DFT results

According to HSE06 on r²SCAN geometries, an In atom (bonded to 5 O; to 6 O without the defect; 2.23 Å from the defect) at an O vacancy (charge +2; the missing O was bonded to 3 In; nearest metals In at 2.2 Å, In at 2.3 Å, In at 2.6 Å, Ga at 3.3 Å and Zn at 3.7 Å) in reduced-density amorphous InGaZnO<sub>4</sub> (ρ = 4.75 g cm⁻³) (remark: such values missed their lab check, which had only other elements; a learned potential made the glass; includes a lasting rearrangement of the glass) has a C_Q (e²qQ/h) of ¹¹⁵In of 312 MHz.